Calculated properties

With r2SCAN, we obtain for Ga2AgLa (Pnma) an ε″ (interband, 0.5 eV) of 29, an ε″ (interband, 0.75 eV) of 44, an ε″ (interband, 1 eV) of 44, an ε″ (interband, 1.25 eV) of 35, an ε″ (interband, 1.5 eV) of 36 and an ε″ (interband, 2 eV) of 31.
Calculations on SnAg5Mg4 (P4/mmm) with r2SCAN yield an ε″ (interband, 3 eV) of 6.4 and an ε″ (interband, 5 eV) of 2.4.
Calculations on Al3Zr3N (Fd-3m) with r2SCAN yield an ε″ (interband, 0.5 eV) of 62, an ε″ (interband, 0.75 eV) of 39, an ε″ (interband, 1 eV) of 44, an ε″ (interband, 1.25 eV) of 31, an ε″ (interband, 1.5 eV) of 18 and an ε″ (interband, 2 eV) of 16.
Calculations on ScNi4Zn (F-43m) with r2SCAN yield an ε″ (interband, 3 eV) of 10 and an ε″ (interband, 5 eV) of 8.5.
Calculations on ZnRhNi2 (I4/mmm) with r2SCAN yield an ε″ (interband, 0.5 eV) of 60, an ε″ (interband, 0.75 eV) of 53, an ε″ (interband, 1 eV) of 44, an ε″ (interband, 1.25 eV) of 38, an ε″ (interband, 1.5 eV) of 38 and an ε″ (interband, 2 eV) of 30.
With r2SCAN, we obtain for La3Si4 (Cmcm) an ε″ (interband, 3 eV) of 14 and an ε″ (interband, 5 eV) of 9.6.
With r2SCAN, we obtain for CuNi4Nb (F-43m) an ε″ (interband, 3 eV) of 19 and an ε″ (interband, 5 eV) of 8.5.
Calculations on Nb2TaAs (I-4) with r2SCAN yield an ε″ (interband, 3 eV) of 18 and an ε″ (interband, 5 eV) of 12.
With r2SCAN, we obtain for Zn3Cu3Pd2 (Pmmm) an ε″ (interband, 0.5 eV) of 88, an ε″ (interband, 0.75 eV) of 50, an ε″ (interband, 1 eV) of 25, an ε″ (interband, 1.25 eV) of 16, an ε″ (interband, 1.5 eV) of 11 and an ε″ (interband, 2 eV) of 11.
With r²SCAN+U, we obtain for A-site-ordered perovskite Mn4Cu3YO12 (Im-3) an ε″ (interband, 0.5 eV) of 4.4, an ε″ (interband, 0.75 eV) of 2.1, an ε″ (interband, 1 eV) of 1.5, an ε″ (interband, 1.25 eV) of 1.4, an ε″ (interband, 1.5 eV) of 1.5 and an ε″ (interband, 2 eV) of 3.8.
With r2SCAN, we obtain for Cu5Pd6Ta (Cmmm) an ε″ (interband, 3 eV) of 13 and an ε″ (interband, 5 eV) of 5.9.
With r2SCAN, we obtain for Au2MgCa8 (C2/m) an ε″ (interband, 0.5 eV) of 96, an ε″ (interband, 0.75 eV) of 53, an ε″ (interband, 1 eV) of 32, an ε″ (interband, 1.25 eV) of 18, an ε″ (interband, 1.5 eV) of 12 and an ε″ (interband, 2 eV) of 6.9.
With r2SCAN, we obtain for RuTb2B6 (Pbam) an ε″ (interband, 3 eV) of 16 and an ε″ (interband, 5 eV) of 8.8.
Calculations on Y2HfZrP4 (P2/m) with r2SCAN yield an ε″ (interband, 3 eV) of 10 and an ε″ (interband, 5 eV) of 10.
Calculations on PbPdO2 (Imma) with r2SCAN yield an ε″ (interband, 3 eV) of 9.2 and an ε″ (interband, 5 eV) of 11.
With r2SCAN, we obtain for InZr3N (C2/m) an ε″ (interband, 3 eV) of 14 and an ε″ (interband, 5 eV) of 8.1.